Calculated properties

* KLiO (space group P4/nmm): r2SCAN+rVV10 mean atomic volume 12.7 Å^3/atom